{"compound": "amorphous In-Zn oxide (In:Zn = 5:1)", "system": "O atom (bonded to 1 In and 3 Zn at 1.91 to 2.26 Å), defect-free, quenched sample 3", "method": "LAK on r2SCAN geometries", "remark": "such values missed their lab check; a learned potential made the glass", "¹⁷O quadrupolar coupling constant C_Q [MHz]": -2.66}
{"compound": "amorphous In-Ga oxide (In:Ga = 2:1)", "system": "O atom (bonded to 3 Ga; 3.67 Å from the defect) at interstitial H (charge +1; as a hydroxyl; nearest metals In at 2.4 Å, In at 2.4 Å, In at 3.0 Å, Ga at 3.1 Å and Ga at 3.1 Å)", "method": "HSE06 on r2SCAN geometries", "remark": "such values missed their lab check; a learned potential made the glass", "¹⁷O quadrupolar coupling constant C_Q [MHz]": 5.09}